DFT results

Q: What does r2SCAN-L give for C$_3$Lu$_4$ in I$\bar{4}$3d, No. 220?
A: The calculated band gap is 0.78 eV.

Q: What does rVV10 give for an ultrathin sheet of Se$_6$Ti$_2$V in C2/m, No. 12 (1 layer)?
A: The magnetic moment is 0.14 μB/atom.

Task: estimate the r2SCAN+D3(BJ) result for the (110) surface plane of CuHfIrSc in F$\bar{4}$3m, No. 216 (4.5 Å film).
Answer: work function 3.67 eV

Q: What does PET-OMAD-S (machine-learned potential) give for the (010) surface plane of C$_2$NTe$_3$Y$_6$ in C2/m, No. 12 (11.3 Å film)?
A: The surface energy is 1.19 J/m2.

Q: What does vdW-DF-cx give for the (010) surface plane of Ba$_2$CoN$_2$ in C2/m, No. 12 (8.4 Å film)?
A: The magnetic moment is 0.24 μB/atom.

Q: What does TM give for Au incorporated on the Ag sublattice in Ag$_2$AlY in Fm$\bar{3}$m, No. 225 (1 in 32) (remark: doubtful: the k-mesh, or the interpolation on it, may be too coarse)?
A: The density of states within about 0.4 eV of the Fermi level is 0.457 states/eV per atom.

Q: What does GGA-PBEsol give for Al$_2$NiPtTi$_2$ in P$\bar{6}$m2, No. 187?
A: The density of states within about 0.2 eV of the Fermi level is 0.760 states/eV per atom.

Q: What does r²SCAN give for the (010) surface of K2Ag2GeSe4 in Fddd (13.7 Å film)?
A: The surface energy is 0.26 J/m2.

Task: estimate the HSE06 result for the (001) surface plane of Ag$_2$O$_3$S in P2$_1$/c, No. 14 (4.7 Å film).
Answer: calculated smallest direct gap 4.256 eV
In the lab, bulk Ag2O3S (P21/c) shows an optical gap of 3.31 eV (powder, UV-vis diffuse reflectance).

Q: What does HSE06 give for AgAlCu$_2$ in P4mm, No. 99 (remark: doubtful: it includes the strain energy of another functional's geometry)?
A: The formation energy is -0.08 eV/atom.

Q: What does r2SCAN+D3(BJ) give for a neutral Cd-on-Te antisite (site 1 of 5) in Cd$_5$MgSTe$_5$ in P3m1, No. 156 (36-atom cell) (remark: doubtful: the moment doesn't fit the electron count, so bands are partly filled on this k-mesh)?
A: The net spin moment of the cell is 0.667 μB and the largest spin moment on one atom is 0.114 μB.

Task: estimate the r²SCAN result for Pb incorporated on the Na sublattice in Cl$_6$MnNaTl$_2$ in I4/m, No. 87 (1 in 5).
Answer: calculated widest gap near the Fermi level 1.620 eV and calculated gap between filled and empty levels 0.000 eV